DFT results

Hf2Si3C5 (P3m1), neutral Si vacancy (site 3 of 3), 30-atom cell, from the pure elements | r2SCAN | defect formation energy 6.83 eV